First-principles data

transition-state theory with Eckart tunneling on ωB97M-V//ωB97X-D3(BJ) run on gas-phase protolysis Pt(CH3)2(cod) + HCl → Pt(CH3)(cod)Cl + CH4, cod: 1,5-cyclooctadiene (remark: this method missed its lab check on rates) finished: log10 of the reaction probability per collision (100 °C, high-pressure limit) = -10.8, log10 of the reaction probability per collision (200 °C, high-pressure limit) = -9.5, log10 of the reaction probability per collision (300 °C, high-pressure limit) = -8.6, log10 of the reaction probability per collision (400 °C, high-pressure limit) = -8.0
transition-state theory with Eckart tunneling on ωB97M-V//ωB97X-D3(BJ) run on the gas-phase reaction SiCl(CH3)3 + HOSiH2OSiH2OH → Si(CH3)3(OSiH2OSiH2OH) + HCl, second reactant: a molecular model of a pair of neighbouring silanols; surface modeled: silica (remark: not checked against measurements; a proton relay through the neighboring OH wasn't searched, and can be far lower) finished: log10 of the reaction probability per collision (100 °C, high-pressure limit) = -18.8, log10 of the reaction probability per collision (200 °C, high-pressure limit) = -16.4, log10 of the reaction probability per collision (300 °C, high-pressure limit) = -14.8, log10 of the reaction probability per collision (400 °C, high-pressure limit) = -13.6
transition-state theory on optB88-vdW//r²SCAN+rVV10 run on methylated a-SiO2 slab modeling SiOCH, bearing 2.8 Si-CH3 groups and 1.4 OH groups per nm², reaction O-H* + Zr(NMe2)4 → O-Zr(NMe2)3* + HNMe2 (Zr(NMe2)4 = tetrakis(dimethylamido)zirconium), 1.45 nm² cell, gas at 10 Pa (remark: r2SCAN+rVV10 missed its lab check on sticking probabilities; an upper limit; no saddle was found; one patch of a glass that a learned potential made; the slab may have a lower form) finished: log10 of the reaction probability per collision (250 °C) = 0.0
transition-state theory with Eckart tunneling on ωB97M-V//ωB97X-D3(BJ) run on protonolysis reaction SnCl4(g) + HCOOH(g) → Sn(HCOO)Cl3(g) + HCl(g) (remark: this method missed its lab check on rates) finished: log10 of the reaction probability per collision (100 °C, high-pressure limit) = -11.3, log10 of the reaction probability per collision (200 °C, high-pressure limit) = -9.9, log10 of the reaction probability per collision (300 °C, high-pressure limit) = -9.0, log10 of the reaction probability per collision (400 °C, high-pressure limit) = -8.3
transition-state theory on rev-vdW-DF2//r²SCAN+rVV10 run on bare TiN(100) slab, reaction [C6H6N]* + TiCl4 → Cl* + [C6H6N]TiCl3 at a full inhibitor layer of aniline (bound by aniline → C6H6N* + ½ H2; 4.5 per nm²), 1.78 nm² cell, gas at 10 Pa (remark: not checked against measurements; from a constrained structure, not a true saddle; the true top may be higher; with estimated vibrations) finished: log10 of the reaction probability per collision (250 °C) = -28.6
transition-state theory with Eckart tunneling on ωB97M-V//ωB97X-D3(BJ) run on gas-phase reaction CH3CH2SH + Si(NH2)(OSiH3)3 → NH3 + Si(OSiH3)3(SCH2CH3), second reactant: a molecular model of an amino group on oxide; surface modeled: silicon oxynitride (remark: not checked against measurements) finished: log10 of the reaction probability per collision (100 °C, high-pressure limit) = -22.3, log10 of the reaction probability per collision (200 °C, high-pressure limit) = -19.3, log10 of the reaction probability per collision (300 °C, high-pressure limit) = -17.3, log10 of the reaction probability per collision (400 °C, high-pressure limit) = -15.9
transition-state theory on rev-vdW-DF2//r²SCAN+rVV10 run on Cu2O(100) with 5.6 bridging OH per nm² (a model of copper's native oxide), reaction O-H* + MoCl5 → O-MoCl4* + HCl at a full inhibitor layer of aniline (bound by aniline + OH* → C6H6N* + H2O; 4.2 per nm²), less one molecule per cell,, 1.43 nm² cell, gas at 10 Pa (remark: not checked against measurements; an unconfirmed saddle; with estimated vibrations) finished: log10 of the reaction probability per collision (400 °C) = -3.2
transition-state theory with Eckart tunneling on ωB97M-V//ωB97X-D3(BJ) run on the gas-phase abstraction SnCl4 + CH3 → SnCl3 + CH3Cl finished: log10 of the reaction probability per collision (100 °C, high-pressure limit) = -10.3, log10 of the reaction probability per collision (200 °C, high-pressure limit) = -8.9, log10 of the reaction probability per collision (300 °C, high-pressure limit) = -7.9, log10 of the reaction probability per collision (400 °C, high-pressure limit) = -7.2
transition-state theory on r²SCAN+rVV10 run on bare W(110), reaction MoCl5 → MoCl4* + Cl* at a full inhibitor layer of trichloro(propyl)silane (bound by Si(nPr)Cl3 → SiC3H7* + 3 Cl*; 1.3 per nm²), 1.48 nm² cell, gas at 10 Pa (remark: not checked against measurements; from a constrained structure, not a true saddle; the inhibitors move aside, over an unknown barrier; with estimated vibrations) finished: log10 of the reaction probability per collision (400 °C) = 0.0
transition-state theory with Eckart tunneling on ωB97M-V//ωB97X-D3(BJ) run on the gas-phase addition MoO2Cl2 + SiH4 → Mo(SiH3O)(OH)Cl2 (remark: not checked against measurements; needs a change of spin, so may be far slower; may be far slower at low pressure; a path in another spin may be far faster) finished: log10 of the reaction probability per collision (100 °C, singlet path, high-pressure limit) = -28.9, log10 of the reaction probability per collision (200 °C, singlet path, high-pressure limit) = -23.8, log10 of the reaction probability per collision (300 °C, singlet path, high-pressure limit) = -20.4, log10 of the reaction probability per collision (400 °C, singlet path, high-pressure limit) = -18.0
transition-state theory on optB88-vdW//r²SCAN+rVV10 run on adsorbate-free amorphous Al2O3, reaction MoCl5 → MoCl4* + Cl*, 1.11 nm² cell, gas at 10 Pa (remark: r2SCAN+rVV10 missed its lab check on sticking probabilities; an upper limit; no saddle was found; one patch of a glass that a learned potential made) finished: log10 of the reaction probability per collision (250 °C) = 0.0
transition-state theory with Eckart tunneling on ωB97M-V//ωB97X-D3(BJ) run on the gas-phase protolysis Pt(acac)2 + HI → Pt(acac)I + Hacac, Hacac: acetylacetone (enol), acac: acetylacetonate (remark: this method missed its lab check on rates) finished: log10 of the reaction probability per collision (100 °C, high-pressure limit) = -16.5, log10 of the reaction probability per collision (200 °C, high-pressure limit) = -13.9, log10 of the reaction probability per collision (300 °C, high-pressure limit) = -12.1, log10 of the reaction probability per collision (400 °C, high-pressure limit) = -10.8
transition-state theory on HSE06-D3(BJ)//r²SCAN+rVV10 run on wurtzite CoO(0001) with 5.7 bridging OH per nm² (a model of cobalt's native oxide), reaction OH* + AcOH → OAc* + H2O (AcOH = acetic acid), 1.40 nm² cell, gas at 10 Pa (remark: r2SCAN+rVV10 missed its lab check on sticking probabilities; an upper limit; no saddle was found; with estimated vibrations) finished: log10 of the reaction probability per collision (250 °C) = 0.0
transition-state theory on rev-vdW-DF2//r²SCAN+rVV10 run on amorphous HfO2 with 6.7 OH per nm², reaction O-H* + MoCl5 → O-MoCl4* + HCl at a full inhibitor layer of 3-hexyne (bound by hexyne + H* → C6H11*; 2.5 per nm²), 1.19 nm² cell, gas at 10 Pa (remark: not checked against measurements; an unconfirmed saddle; one patch of a glass that a learned potential made; with estimated vibrations) finished: log10 of the reaction probability per collision (400 °C) = -7.3
transition-state theory with Eckart tunneling on ωB97M-V//ωB97X-D3(BJ) run on gas-phase protolysis Rh(CH2CHCHCH2)Cp + HCOOH → Rh(CH2CHCHCH2)(HCOO) + CpH (remark: this method missed its lab check on rates) finished: log10 of the reaction probability per collision (100 °C, high-pressure limit) = -21.5, log10 of the reaction probability per collision (200 °C, high-pressure limit) = -18.2, log10 of the reaction probability per collision (300 °C, high-pressure limit) = -16.0, log10 of the reaction probability per collision (400 °C, high-pressure limit) = -14.4
transition-state theory with Eckart tunneling on ωB97M-V//ωB97X-D3(BJ) run on gas-phase reaction CH3CH2SH + cyclo[CH2SiH2CH2SiH2] → CH3CH2SSiH2CH2SiH2CH3, second reactant: a molecular model of a carbosilane ring of two Si; surface modeled: a low-k organosilicate (remark: not checked against measurements) finished: log10 of the reaction probability per collision (100 °C, high-pressure limit) = -29.4, log10 of the reaction probability per collision (200 °C, high-pressure limit) = -24.4, log10 of the reaction probability per collision (300 °C, high-pressure limit) = -21.2, log10 of the reaction probability per collision (400 °C, high-pressure limit) = -18.9